DFT results

Q: What does DFT-r2SCAN give for the (011) surface of NiGa2 (Immm) (no spin)?
A: The electron work function is 4.3 eV.

Task: estimate the DFT-r2SCAN result for a (10-11)-oriented surface of kotulskite (PdTe) (#194).
Answer: electron work function 4.8 eV

Task: estimate the DFT-r2SCAN result for the (001) surface of BaCuGa (C2/m).
Answer: electron work function 2.1 eV

Task: estimate the DFT-r2SCAN result for a (110)-oriented surface of Mo2N (#63).
Answer: electron work function 4.7 eV
In experiments on Mo2N (phase not stated), the work function is 5.33 eV.

Task: estimate the r²SCAN+rVV10 result for a (0001)-oriented surface of CsTe3Y2 (#194).
Answer: electron work function 1.7 eV

Q: What does DFT-r2SCAN give for a (110)-oriented surface of C53Ru (#216)?
A: The electron work function is 4.7 eV.

Q: What does DFT-r2SCAN give for the (102) surface of PtBe (P4/mmm)?
A: The electron work function is 4.9 eV.

Q: What does r²SCAN+rVV10 give for a (100)-oriented surface of Ge2SeTe (#12)?
A: The electron work function is 4.2 eV.